AgHF2 (P63/mmc), +1.6% biaxial strain in the (0001) plane
functional: r2SCAN meta-GGA
strain energy: 0.407 meV atom⁻¹
average in-plane normal stress (+ tensile, − compressive): 0.309 GPa

α-Ga2O3 (R-3c), +0.75% shear strain between [0001] and [11-20]
functional: DFT (PBEsol)
strain energy: 0.141 meV atom⁻¹
shear stress τ: 0.603 GPa

Na2 S1 Se1 (P6₃mc), +1.6% (101̄0) biaxial strain
functional: PET-OMat-S (machine-learned potential)
strain energy: 1.487 meV atom⁻¹
average in-plane normal stress (+ tensile, − compressive): 0.611 GPa

Au3 Hf5 (P4/mmm), under +1.5% shear between [110] and [001]
functional: PET-MAD-S 1.6 (machine-learned potential)
strain energy: 1.027 meV atom⁻¹
shear stress τ: 1.054 GPa

Al1 Co3 Ru1 Ti3 (C222₁), under +2.25% shear between [100] and [010]
functional: CHGNet 0.3.0 (machine-learned potential)
strain energy: 0.612 meV atom⁻¹
shear stress τ: 0.710 GPa

F6 In1 Sb1 (C2/m), uniaxially strained by +3% along [100]
functional: DFT (PBEsol)
strain energy: 0.290 meV atom⁻¹
uniaxial stress σ (positive in tension): 0.647 GPa

Nb3VSe10 (Pm), +1% biaxial strain in the (001) plane
functional: BEEF-vdW
strain energy: 1.204 meV atom⁻¹
average in-plane normal stress (+ tensile, − compressive): 0.711 GPa

As1 Te1 (Fm3̄m), under +3.6% shear between [001] and [110]
functional: DFT (PBEsol)
remark: doubtful: the k-mesh, or the interpolation on it, may be too coarse
strain energy: 0.402 meV atom⁻¹
shear stress τ: 0.260 GPa

Ni1 Se4 W1 (P2/c), uniaxially strained by -0.75% along [100]
functional: SevenNet-l3i5 (machine-learned potential)
strain energy: 0.197 meV atom⁻¹
uniaxial stress σ (positive in tension): -0.426 GPa

Pb6STe5 (C2/m), +1% biaxial strain in the (010) plane
functional: DFT (PBEsol)
strain energy: 1.612 meV atom⁻¹
average in-plane normal stress (+ tensile, − compressive): 0.859 GPa

Ba2 Br2 Mg1 S2 (I4/mmm), +1.2% (001) biaxial strain
functional: WC
strain energy: 2.342 meV atom⁻¹
average in-plane normal stress (+ tensile, − compressive): 1.068 GPa

Fe3Pd3Mn2 (Pmmm), +1.6% biaxial strain in the (001) plane, other dimensions held
functional: PET-OMat-S (machine-learned potential)
remark: not the ground state
strain energy: 6.890 meV atom⁻¹
average in-plane normal stress (+ tensile, − compressive): 4.766 GPa

Ba1 O3 Si1 (R3̄m), +0.75% (0001) biaxial strain
functional: CHGNet 0.3.0 (machine-learned potential)
strain energy: 1.182 meV atom⁻¹
average in-plane normal stress (+ tensile, − compressive): 1.976 GPa

Rh2Co (C2/m), -1.5% uniaxial strain along [010]
functional: MACE-MPA-0 (machine-learned potential)
strain energy: 3.559 meV atom⁻¹
uniaxial stress σ (positive in tension): -5.857 GPa

AuInGeSe2S2 (C2), +1.6% uniaxial strain along [100]
functional: DFT (PBEsol)
strain energy: 1.496 meV atom⁻¹
uniaxial stress σ (positive in tension): 1.302 GPa

Ba2Pt4GeSb3 (P-4m2), +2.4% biaxial strain in the (110) plane, other dimensions held
functional: r2SCAN meta-GGA
strain energy: 15.40 meV atom⁻¹
average in-plane normal stress (+ tensile, − compressive): 4.146 GPa

La1 O2 Sc1 Se1 (Cmcm), uniaxially strained by +3.6% along [100]
functional: DFT (PBEsol)
strain energy: 9.590 meV atom⁻¹
uniaxial stress σ (positive in tension): 4.987 GPa

Ag1 B1 C4 N4 (P4̄3m), uniaxially strained by +1.6% along [001], zero transverse strain
functional: r2SCAN meta-GGA
strain energy: 0.096 meV atom⁻¹
uniaxial stress σ (positive in tension): 0.630 GPa

Cu2HgTiS4 (I-42m), +1.5% uniaxial strain along [100]
functional: r2SCAN meta-GGA
strain energy: 0.512 meV atom⁻¹
uniaxial stress σ (positive in tension): 0.585 GPa

2H-GeC, -1.5% (0001) biaxial strain
functional: PET-OMat-S (machine-learned potential)
strain energy: 7.837 meV atom⁻¹
average in-plane normal stress (+ tensile, − compressive): -7.056 GPa

O2 Pb1 (I4₁/amd), +1% (100) biaxial strain
functional: MACE-MPA-0 (machine-learned potential)
strain energy: 1.592 meV atom⁻¹
average in-plane normal stress (+ tensile, − compressive): 1.480 GPa

post-perovskite Fe2O3 (Cmcm), +2.4% biaxial strain in the (010) plane, other dimensions held
functional: rigid-ion Morse (force field)
strain energy: 17.63 meV atom⁻¹
average in-plane normal stress (+ tensile, − compressive): 12.46 GPa

As3 B1 In4 Sb2 (R3m), +1% (112̄0) biaxial strain
functional: PET-OMat-S (machine-learned potential)
strain energy: 1.698 meV atom⁻¹
average in-plane normal stress (+ tensile, − compressive): 0.939 GPa

BaSrBi4O12 (C2/m), +1.6% biaxial strain in the (001) plane, other dimensions held
functional: PET-OMat-S (machine-learned potential)
strain energy: 4.105 meV atom⁻¹
average in-plane normal stress (+ tensile, − compressive): 2.276 GPa

Al3 Ni2 (I4/mmm), uniaxially strained by +2.4% along [100], zero transverse strain
functional: PET-OMat-S (machine-learned potential)
strain energy: 3.389 meV atom⁻¹
uniaxial stress σ (positive in tension): 3.434 GPa

Co2NiCu2 (C2/m), -2% uniaxial strain along [010]
functional: EAM (force field)
strain energy: 2.964 meV atom⁻¹
uniaxial stress σ (positive in tension): -4.354 GPa

O5 Os2 P1 (I4₁/amd), uniaxially strained by -3% along [001], zero transverse strain
functional: r2SCAN meta-GGA
remark: doubtful
strain energy: 8.369 meV atom⁻¹

Ca2 Cl1 N1 (R3̄m), under +4.5% shear between [11̄00] and [112̄0]
functional: DFT-LDA
strain energy: 5.838 meV atom⁻¹
shear stress τ: 2.315 GPa

MnFe3Co3Pt (Pmm2), +0.8% biaxial strain in the (010) plane
functional: MACE-MPA-0 (machine-learned potential)
strain energy: 1.616 meV atom⁻¹
average in-plane normal stress (+ tensile, − compressive): 2.583 GPa

C5 Si4 Ti1 (R3m), uniaxially strained by -1% along [11̄00]
functional: PET-OMat-S (machine-learned potential)
strain energy: 1.363 meV atom⁻¹
uniaxial stress σ (positive in tension): -3.888 GPa

Ag1 Pd3 Sc2 (P4mm), +1% (001) biaxial strain
functional: MACE-MPA-0 (machine-learned potential)
strain energy: 1.439 meV atom⁻¹
average in-plane normal stress (+ tensile, − compressive): 1.291 GPa

CrF6 (R-3), -0.75% biaxial strain in the (11-20) plane
functional: rev-vdW-DF2
strain energy: 0.522 meV atom⁻¹
average in-plane normal stress (+ tensile, − compressive): -0.228 GPa